DFT results

formula & symmetry & system & functional & remark & overall reaction energy per atom removed [eV] \\
\hline
β-ZrF4(100) & - & reaction Zr* + 4 F* + H2(g) → Zr vacancy + ZrHF3(g) + HF(g) at a top Zr atom (originally bonded to 6 F), 1.54 nm² cell & rev-vdW-DF2//r2SCAN+rVV10 & r2SCAN+rVV10 missed its lab check on which materials etch & 4.77 \\
MgCl2 surface with (10-14) orientation & - & reaction Mg* + 2 Cl* + TMEDA(g) → Mg vacancy + MgCl2(TMEDA)(g) (TMEDA = tetramethylethylenediamine) at a top Mg atom (originally bonded to 5 Cl), 1.56 nm² cell & RPBE//r2SCAN+rVV10 & not checked against measurements & 0.32 \\
SnF4 bulk phase & I4/mmm & etch reaction SnF4(s) + 2 HNMe2(g) → SnF2(NMe2)2(g) + 2 HF(g) & RPBE//r2SCAN+rVV10 & only r2SCAN+rVV10 has a lab check's verdict & 1.32 \\
amorphous GaF3 & - & reaction Ga* + 3 F* + 2 Hacac(g) → Ga vacancy + GaF(acac)2(g) + 2 HF(g) at a top Ga atom (originally bonded to 5 F), 1.39 nm² cell & r2SCAN+rVV10 & this method missed its lab check on which materials etch; one site of one small amorphous model & 1.97 \\